DFT results

An In atom (bonded to 5 O; 2.99 Å from the defect) at interstitial H (charge +1; as a hydroxyl; nearest metals In at 2.6 Å, Ga at 2.6 Å, In at 3.0 Å, Ga at 3.0 Å and Zn at 3.5 Å) in amorphous InGaZnO4 of low density (5.53 g/cm³) was studied in HSE06 on r2SCAN geometries (remark: such values missed their lab check, which had only other elements; a learned potential made the glass; includes a lasting rearrangement of the glass), where its C_Q (e²qQ/h) of ¹¹⁵In equals -280 MHz.
Within r2SCAN, an In atom (bonded to 5 O; 3.82 Å from the defect) at an O vacancy holding one H (charge +1; as H on metal; the missing O was bonded to 3 In; nearest metals In at 2.2 Å, In at 2.2 Å, In at 2.3 Å, In at 3.8 Å and In at 3.8 Å) in amorphous In2O3 (remark: such values missed their lab check, which had only other elements; a learned potential made the glass; the sign means little, as η is near 1) is found to have a C_Q (e²qQ/h) of ¹¹⁵In of -176 MHz and an EFG tensor asymmetry of 0.93.